Calculations on splitting of Ir(CO)2* into co-products Ir(CO)* and CO* on the (111) face of iridium with optB88-vdW//rev-vdW-DF2 (remark: the same calculation in rev-vdW-DF2 missed its lab check) yield an activation energy from the adsorbed reactant of 0.30 eV.

With rev-vdW-DF2, we obtain for NH2* dissociation to NH* + H* on the NiAl(110) surface exposing both Al and Ni (remark: this method missed its lab check) an activation energy from the adsorbed reactant of 0.97 eV.

Calculations on C–H bond scission in C5H6* to give C5H5* and H* on Mo(110) with r2SCAN+rVV10//rev-vdW-DF2 (remark: the same calculation in rev-vdW-DF2 missed its lab check) yield an activation energy from the adsorbed reactant of 0.25 eV and a saddle-point energy with respect to the gaseous reactant of -2.56 eV.

Calculations on the reaction SiF3N(CH3)2* → SiF2N(CH3)2* + F* on Si-terminated C54-TiSi2(111) with RPBE//rev-vdW-DF2 (remark: the saddle is mainly another motion than the bond's breaking; the reactant is unbound in this method, so this means little) yield an activation energy from the adsorbed reactant of 1.09 eV.

Calculations on Mo(NH)(PF3)2(ad) → MoN(PF3)2(ad) + H(ad) on β-Mo2N(001) (Mo/N-terminated) with RPBE//rev-vdW-DF2 yield an activation energy from the adsorbed reactant of 1.12 eV.

With rev-vdW-DF2, we obtain for SiH2I2* → SiHI2* + H* on the Si-terminated Mo3Si(110) surface (remark: this method missed its lab check; it probably has a faster way to split) an activation energy from the adsorbed reactant of 0.10 eV and a saddle-point energy with respect to the gaseous reactant of -1.77 eV.

Calculations on the reaction Ru(cod)* → Ru* + cod* on Ru(0001) (cod: 1,5-cyclooctadiene) with optB88-vdW//rev-vdW-DF2 (remark: the same calculation in rev-vdW-DF2 missed its lab check; DFT didn't follow the whole path) yield an activation energy from the adsorbed reactant of 1.39 eV.

Calculations on CH3C(CH2)NC(CH3)NCCH3* -> CH3CNC(CH3)NC(CH2)CH2* + H* on δ-Ni2Si(100) with Ni termination, in the b < a < c setting with rev-vdW-DF2 (remark: this method missed its lab check) yield an activation energy from the adsorbed reactant of 0.91 eV.

Calculations on the dissociation step *Al(CH3)2Cl2 → *Al(CH3)Cl2 + *CH3 on the Al-terminated (001) facet of theta-phase CuAl2 with optB88-vdW//rev-vdW-DF2 (remark: the same calculation in rev-vdW-DF2 missed its lab check) yield an activation energy from the adsorbed reactant of 0.64 eV.

Calculations on AlF2I* → AlFI* + F* on the Al-terminated Al3Ta(110) surface with optB88-vdW//rev-vdW-DF2 (remark: the same calculation in rev-vdW-DF2 missed its lab check; the top lies below the separated reactants or products) yield an activation energy from the adsorbed reactant of 0.76 eV and a saddle-point energy with respect to the gaseous reactant of -1.78 eV.

With rev-vdW-DF2, we obtain for the dissociation of adsorbed CH2NH2 to adsorbed CH2 and NH2 on Si-terminated TiSi(210) (lattice constants b < c < a) (remark: this method missed its lab check) an activation energy from the adsorbed reactant of 1.00 eV.

Calculations on the reaction AlH(acac)* → Al(acac)* + H* on Cu(111) (acac: acetylacetonate) with rev-vdW-DF2 (remark: this method missed its lab check) yield an activation energy from the adsorbed reactant of 0.21 eV.

Calculations on the elementary step cyclo[CH(SiCl2)CHCHCHCH]* → cyclo[CH(SiCl)CHCHCHCH]* + Cl* on ScSi(010) (Sc/Si termination, lattice parameters c < a < b) with optB88-vdW//rev-vdW-DF2 (remark: the same calculation in rev-vdW-DF2 missed its lab check; the program warned about an electronic state; the saddle is mainly another motion than the bond's breaking; further bonds break past the saddle) yield an activation energy from the adsorbed reactant of 0.47 eV.

Calculations on the reaction Pt(CH2)(CH3)(cod)* → Pt(CH3)(cod)* + CH2* on Si-terminated PtSi(011) (axes b < a < c) (cod: 1,5-cyclooctadiene) with optB88-vdW//rev-vdW-DF2 (remark: the same calculation in rev-vdW-DF2 missed its lab check) yield an activation energy from the adsorbed reactant of 0.96 eV.

Calculations on SiF3I* dissociation to SiF2I* + F* on the NiSi(111) surface exposing both Ni and Si with rev-vdW-DF2 (remark: this method missed its lab check; only an estimate, as no saddle converged) yield an activation energy from the adsorbed reactant of 0.34 eV and a saddle-point energy with respect to the gaseous reactant of -0.05 eV.

With RPBE//rev-vdW-DF2, we obtain for SiClI3* → SiI3* + Cl* on the Si-terminated CoSi2(111) surface (remark: the reactant is unbound in this method, so this means little) an activation energy from the adsorbed reactant of 1.02 eV.

With rev-vdW-DF2, we obtain for WO2Cl(a) → WO2(a) + Cl(a) on the W(110) facet (remark: this method missed its lab check) an activation energy from the adsorbed reactant of 0.40 eV.

Calculations on CH3N* dissociation to CH2N* + H* on the Al3Sc(111) surface exposing both Al and Sc with rev-vdW-DF2 (remark: this method missed its lab check) yield an activation energy from the adsorbed reactant of 0.95 eV.

With RPBE//rev-vdW-DF2, we obtain for the dissociation of adsorbed CHCHCH into adsorbed C2H2 and CH on the Si-terminated TaSi2(10-12) surface (remark: the surface itself rearranges) an activation energy from the adsorbed reactant of 1.09 eV.

Calculations on CH2OH* → HCHO* + H* on the Si-terminated NiSi2(111) surface with r2SCAN+rVV10//rev-vdW-DF2 (remark: the same calculation in rev-vdW-DF2 missed its lab check) yield an activation energy from the adsorbed reactant of 1.08 eV.

Calculations on SiH3I* dissociation to SiH2I* + H* on the CoSi(100) surface exposing both Co and Si with RPBE//rev-vdW-DF2 (remark: it probably has a faster way to split) yield an activation energy from the adsorbed reactant of 0.32 eV and a saddle-point energy with respect to the gaseous reactant of -0.80 eV.

Calculations on the formation of acac* and O* from CH3C(O)2CHC(CH3)O* on the (111) surface of Rh (acac: acetylacetonate) with r2SCAN+rVV10//rev-vdW-DF2 (remark: the same calculation in rev-vdW-DF2 missed its lab check; the slab's lower magnetic state isn't used) yield an activation energy from the adsorbed reactant of 0.10 eV.

Calculations on F loss from SiClF* to give SiCl* and F* on the Si-terminated (10-11) facet of hexagonal-phase MoSi2 with r2SCAN+rVV10//rev-vdW-DF2 (remark: the same calculation in rev-vdW-DF2 missed its lab check) yield an activation energy from the adsorbed reactant of 0.37 eV.

With r2SCAN+rVV10//rev-vdW-DF2, we obtain for the elementary step Al(CH3CH(CH2)CH3)Cl2* → Cl* + Al(CH3CH(CH2)CH3)Cl* on the Al termination of Al3Ti(110) (remark: the same calculation in rev-vdW-DF2 missed its lab check) an activation energy from the adsorbed reactant of 0.23 eV and a saddle-point energy with respect to the gaseous reactant of -1.76 eV.